First-principles data

PBEsol+DMFT run on orthorhombic lanthanum rhodium nickel arsenide (La2Rh4NiAs3) in C222 finished: largest lasting moment of a d shell in the paramagnet = 0.319 μB, largest instantaneous moment of a d shell = 1.217 μB
PBEsol+DMFT run on A15 V3Au finished: largest lasting moment of a d shell in the paramagnet = 0.519 μB, largest instantaneous moment of a d shell = 1.992 μB
PBEsol+DMFT run on tetragonal TaCo2Ni intermetallic in P4/mmm, Vac_Ni× defect, 32-site supercell finished: largest lasting moment of a d shell in the paramagnet = 0.269 μB, largest instantaneous moment of a d shell = 1.439 μB
PBEsol+DMFT run on tetragonal CrRh intermetallic in P4/mmm, (110)-oriented surface, film thickness 9.2 Å (remark: doubtful: the result may owe much to the strain of another method's geometry) finished: largest lasting moment of a d shell in the paramagnet = 4.172 μB, largest instantaneous moment of a d shell = 4.292 μB
PBEsol+DMFT run on SrCrF5 in C2/c finished: largest lasting moment of a d shell in the paramagnet = 2.932 μB, largest instantaneous moment of a d shell = 3.011 μB
PBEsol+DMFT run on trigonal rubidium niobium fluoride (Rb2NbF6) in P-3m1, O_F defect, doped with 5.56% oxygen (remark: doubtful: the cells may differ in a second way, such as a distortion that only some of them made, so their differences needn't come from the stated change) finished: largest lasting moment of a d shell in the paramagnet = 0.014 μB, largest instantaneous moment of a d shell = 1.233 μB
PBEsol+DMFT run on hexagonal Ti2Cu3Al intermetallic in P63/mmc finished: largest lasting moment of a d shell in the paramagnet = 0.713 μB, largest instantaneous moment of a d shell = 1.762 μB, mass enhancement of the quasiparticles = 1.530
PBEsol+DMFT run on trigonal barium iron niobium oxide (Ba3FeNb2O9) in P-3m1 finished: largest lasting moment of a d shell in the paramagnet = 3.813 μB, largest instantaneous moment of a d shell = 3.847 μB
PBEsol+DMFT run on LaScNiS3 in P21/m finished: largest lasting moment of a d shell in the paramagnet = 0.141 μB, largest instantaneous moment of a d shell = 0.984 μB
PBEsol+DMFT run on monoclinic zirconium titanium carbide (Zr2Ti2C3) in C2/m, (010)-oriented surface, film thickness 4.8 Å finished: largest lasting moment of a d shell in the paramagnet = 0.191 μB, largest instantaneous moment of a d shell = 1.571 μB, mass enhancement of the quasiparticles = 1.116
PBEsol+DMFT run on orthorhombic Ru2Co3 intermetallic in Immm, (001)-oriented surface, film thickness 12.6 Å finished: largest lasting moment of a d shell in the paramagnet = 0.876 μB, largest instantaneous moment of a d shell = 1.678 μB, mass enhancement of the quasiparticles = 2.107
PBEsol+DMFT run on Co5PtAl2 in Amm2 finished: largest lasting moment of a d shell in the paramagnet = 0.633 μB, largest instantaneous moment of a d shell = 1.537 μB, mass enhancement of the quasiparticles = 1.929
PBEsol+DMFT run on tetragonal iron cobalt nitride (Fe6Co2N) in I4/mmm, (101)-oriented surface, film thickness 12.3 Å finished: largest lasting moment of a d shell in the paramagnet = 2.520 μB, largest instantaneous moment of a d shell = 2.763 μB
PBEsol+DMFT run on orthorhombic Sc6Ru3Ir2 intermetallic in Immm finished: largest lasting moment of a d shell in the paramagnet = 0.072 μB, largest instantaneous moment of a d shell = 1.417 μB, mass enhancement of the quasiparticles = 1.033
PBEsol+DMFT run on Mn3PtN in P-4m2 finished: largest lasting moment of a d shell in the paramagnet = 3.562 μB, largest instantaneous moment of a d shell = 3.734 μB
PBEsol+DMFT run on orthorhombic strontium nickel germanide (SrNi2Ge2) in Fmmm finished: largest lasting moment of a d shell in the paramagnet = 0.065 μB, largest instantaneous moment of a d shell = 0.981 μB, mass enhancement of the quasiparticles = 1.212